Computed values

orthorhombic strontium bismuth tantalum oxide (space group Cmc2₁, orthorhombic); r2SCAN+rVV10 and r2SCAN; main Raman peak position 324 cm-1; percentage of the total Raman spectral area in the strongest line 14; scattering efficiency of the strongest Raman line 260 ×10⁻⁹ per cm per sr; total Raman scattering efficiency S 1800 ×10⁻⁹ per cm per sr; directionally averaged high-frequency permittivity 4.52 [experiment: electronic permittivity = 5.3]
Janus SSeSn (space group P3m1, trigonal), at T = 600 K; r2SCAN+rVV10; lattice contribution to the thermal conductivity 4.1 W/m-K; monoisotopic lattice thermal conductivity 4.1 W/m-K; lattice thermal conductivity including grain-boundary scattering (100 nm grains) 2.8 W/m-K; lattice thermal diffusivity 2.5 mm²/s; CV/V 1.65 MJ/(m³ K); anharmonic linewidth/frequency (heat-capacity-weighted, %) 4.7
zinc-blende indium monoarsenide; HSE06 with spin–orbit coupling; carrier concentration n = p in the undoped material at room temperature 2.2e+15 per cm³; carrier concentration n = p in the undoped material at 600 K 1.6e+17 per cm³; carrier concentration n = p in the undoped material at 900 K 9.1e+17 per cm³
monoclinic AlH₂Na₃O₉P₂ (space group C2/m, monoclinic), mobile electrons; r2SCAN with spin–orbit coupling; Seebeck coefficient (1e+18 cm⁻³ doping, 300 K) -411 uV/K; Seebeck coefficient (1e+19 cm⁻³ doping, 300 K) -220 uV/K; Seebeck coefficient (1e+20 cm⁻³ doping, 300 K) -72 uV/K
monoclinic O₇W₂Y₂ (space group C2/m, monoclinic); r2SCAN+U; avg. on-site spring constant k of Y 189 N/m; avg. on-site spring constant k of W 442 N/m; avg. on-site spring constant k of O 207 N/m
orthorhombic P₂S₆Ti (space group Fdd2, orthorhombic), mobile electrons; HSE06 with spin–orbit coupling; Seebeck coefficient (1e+18 cm⁻³ doping, 300 K) -692 uV/K; Seebeck coefficient (1e+19 cm⁻³ doping, 300 K) -494 uV/K; Seebeck coefficient (1e+20 cm⁻³ doping, 300 K) -299 uV/K; Seebeck coefficient (1e+21 cm⁻³ doping, 300 K) -115 uV/K
double perovskite Gd₂O₆TiZn, at T = 300 K; r2SCAN; percentage ratio of third-order to harmonic forces under classical thermal sampling 15; 4ph percentage of the scattering rate of heat-carrying modes 8; coherence contribution to lattice thermal conductivity in percent 14
olivine-type GeNaO₄Tb; r2SCAN; root mean square displacement (RMSD) of Na along the crystallographic a axis at 298 K 0.119 Å; root-mean-square displacement of sodium atoms along b at 298 K 0.108 Å; u_rms,∥c(Na, 298 K) 0.102 Å; root mean square displacement (RMSD) of Tb along the crystallographic a axis at 298 K 0.067 Å; root-mean-square displacement of terbium atoms along b at 298 K 0.070 Å; u_rms,∥c(Tb, 298 K) 0.073 Å
CeVO4 (space group I41/amd), at 300 K; r2SCAN+U; percentage ratio of third-order to harmonic forces under classical thermal sampling 14; 4ph percentage of the scattering rate of heat-carrying modes 7; coherence contribution to lattice thermal conductivity in percent 4
monoclinic AgCuGa₂Se₂Te₂ (space group C2, monoclinic); r2SCAN with spin–orbit coupling (remark: The undoped crystal's own electrons and holes change the coefficient by 10 μV/K or more up to 10¹⁸ per cm³ at 600 K and up to 10¹⁹ at 900 K, and the second set's often at heavier doping and lower temperature too. Those values, of which some even have their sign reversed, hang on the gap, and on giving electrons and holes the same relaxation time. r2SCAN usually makes a gap too narrow. HSE06 gives these bands a gap of 1.07 eV); relaxation-time-normalized electrical conductivity of the undoped crystal at room temperature 5e-05 ×10¹⁸ per Ω m s; relaxation-time-normalized electrical conductivity of the undoped crystal at 600 K 0.021 ×10¹⁸ per Ω m s; relaxation-time-normalized electrical conductivity of the undoped crystal at 900 K 0.21 ×10¹⁸ per Ω m s
wurtz-stannite Ag₂CdS₄Si; r2SCAN; average LO phonon energy 31 meV
tetragonal Bi₂FeHf₂Pt (space group I4̄2d, tetragonal); r2SCAN; avg. on-site spring constant k of Hf 171 N/m; avg. on-site spring constant k of Fe 172 N/m; avg. on-site spring constant k of Pt 182 N/m; avg. on-site spring constant k of Bi 180 N/m
cubic AuBaPSr (space group F4̄3m, cubic); r2SCAN+rVV10 and r2SCAN; longitudinal piezoelectric e constant maximised over direction 0.21 C/m2; maximum longitudinal piezoelectric strain coefficient 5.4 pC/N; maximum piezoelectric strain constant in shear 9.3 pC/N; magnitude of the hydrostatic piezoelectric coefficient dh 0.0 pC/N; largest longitudinal piezoelectric voltage constant 18.7 mV m/N; maximum piezoelectric coupling k² for the thickness mode 0.2 %
orthorhombic CaMg₂Se₃ (space group Immm, orthorhombic); r2SCAN; high-frequency dielectric constant ε∞ 5.59; ionic permittivity 14.3; refractive index n 2.37; birefringence 0.014; sub-gap reflectivity R 0.165; electronic polarisability 19.4 Å³ per formula unit
orthorhombic cupric telluride; r2SCAN+rVV10 (remark: has imaginary modes; without LO-TO splitting); top zone-centre optical mode 209 cm-1
cubic gadolinium ruthenate (space group Fd3̄m, cubic); r2SCAN (remark: without LO-TO splitting); top zone-centre optical mode 677 cm-1